First-principles data

- Ga7P2As3Sb2 (Cm), P = 1 GPa: r²SCAN median optical transition energy E_med 4.135 eV
- BiSeI (P21/m): r²SCAN+D3(BJ) median optical transition energy E_med 3.913 eV
- InGa3PSb3 (Amm2), -3% (100) biaxial strain: TASK median optical transition energy E_med 4.302 eV
- ZrSe3 (P21/m), (001) plane strained biaxially by +3%, remaining dimensions unchanged: r²SCAN+D3(BJ) median optical transition energy E_med 4.411 eV, strain energy 16.34 meV/atom, average in-plane normal stress (+ tensile, − compressive) 3.482 GPa
- CaLaBiZrO6 (R3), on the lattice of SrLaBiZrO6: PBEsol median optical transition energy E_med 6.711 eV
- SiBr4 (I-43m): r²SCAN+D4 median optical transition energy E_med 9.415 eV
- Cs2KRhCl6 (Fm-3m), in the Cs2AgRhCl6 lattice: r²SCAN median optical transition energy E_med 9.590 eV
- SiGe (P-4m2), +1% (100) biaxial strain: r²SCAN-L median optical transition energy E_med 3.707 eV, strain energy 2.438 meV/atom, average in-plane normal stress (+ tensile, − compressive) 1.997 GPa